{"formula": "monoclinic thallium bismuth oxide (TlBiO2)", "sg": "C2/c", "xc": "HSE06+D3", "computed band gap [eV]": 1.69}
{"formula": "SrCuP", "sg": "P63/mmc", "xc": "DFT (PBE)", "volume [Å³ per atom]": 21.0}
{"formula": "orthorhombic Lu13Ni5 intermetallic", "sg": "Immm", "xc": "DFT (r2SCAN)", "net moment [μB per atom]": 0.07}
{"formula": "Pd2HgSb2", "sg": "P21/m", "case": "no spin", "xc": "r2SCAN+rVV10", "energy of formation [eV per atom]": -0.32}
{"formula": "cubic beryllium arsenide (Be3As2)", "sg": "Ia-3", "xc": "diffusion Monte Carlo on cohesion (with LDA's fixed nodes)", "cohesive energy by diffusion Monte Carlo [eV per atom]": 3.30}
{"formula": "CsPt3Pb", "sg": "P-3m1", "case": "no spin", "xc": "DFT (r2SCAN)", "energy of formation [eV per atom]": -0.08}
{"formula": "trigonal HfAuAl intermetallic", "sg": "P3m1", "xc": "DFT (r2SCAN)", "net moment [μB per atom]": 0.00}
{"formula": "rhombohedral Co2 S15 Se3", "sg": "R3", "xc": "DFT (PBE)", "volume [Å³ per atom]": 27.6}
{"formula": "RbEuO2", "sg": "R-3m", "xc": "DFT (PBEsol)", "PBEsol gap of the bands other than f, at the valence in the Hubbard-I limit [eV]": 3.3}
{"formula": "BeHfO3", "sg": "R-3c", "xc": "hybrid DFT (HSE06)", "computed band gap [eV]": 6.41}
{"formula": "orthorhombic yttrium osmium boride (YOs2B2)", "sg": "Fddd", "xc": "DFT (r2SCAN)", "shear modulus [GPa]": 61, "Young's modulus [GPa]": 166}
{"formula": "YOI", "sg": "P4/nmm", "xc": "DFT (PBE)", "computed band gap [eV]": 3.47}
{"formula": "orthorhombic magnesium metasilicate (MgSiO3)", "sg": "Pna2_1", "xc": "an optimally tuned hybrid", "computed band gap [eV]": 8.95, "experimental value": "MgSiO3 (enstatite, Pbca): band gap 8.8 eV (300 K, normal-incidence specular reflectance)"}
{"formula": "orthorhombic As2 K2 Si1", "sg": "Ibam", "xc": "hybrid DFT (HSE06)", "computed band gap [eV]": 1.71}
{"formula": "Li2Zn3O4", "sg": "Cmcm", "xc": "DFT (r2SCAN)", "net moment [μB per atom]": 0.00}
{"formula": "orthorhombic B4 H8 N2 O7", "sg": "Fdd2", "xc": "r2SCAN+rVV10", "net moment [μB per atom]": 0.00}
{"formula": "Tl3Sb2O4F", "sg": "Cm", "xc": "vdW-DF-cx", "net moment [μB per atom]": 0.00}
{"formula": "Ca2CoH5", "sg": "I4mm", "xc": "DFT (r2SCAN)", "net moment [μB per atom]": 0.00}
{"formula": "tetragonal Rb4Sn9 intermetallic", "sg": "I4mm", "xc": "hybrid DFT (HSE06)", "computed least direct gap [eV]": 1.80}
{"formula": "monoclinic barium monoferrite (BaFe2O4)", "sg": "C2/c", "xc": "DFT (r2SCAN)", "computed band gap [eV]": 2.42}
{"formula": "Lu2CSe", "sg": "R-3m", "xc": "rev-vdW-DF2", "net moment [μB per atom]": 0.00}
{"formula": "CuPt-ordered Ga2SbAs", "sg": "R3m", "xc": "r2SCAN+rVV10", "energy of formation [eV per atom]": -0.28}
{"formula": "Sr2FeSbO6", "sg": "C2/m", "xc": "hybrid DFT (HSE06)", "computed least direct gap [eV]": 3.55, "density [g/cm³]": 6.01}
{"formula": "monoclinic lithium titanium vanadium fluoride (LiTiVF6)", "sg": "C2/c", "xc": "DFT (r2SCAN)", "energy of formation [eV per atom]": -3.34}